layered hexagonal (held flat) Al0.67Sc0.33N with In on 4.17% of the cation sites, stress-free, one quasi-random Al30Sc16In2N48 cell; r2SCAN+rVV10 (remark: not checked against measurements); energy relative to the wurtzite phase: 89.9 meV per formula unit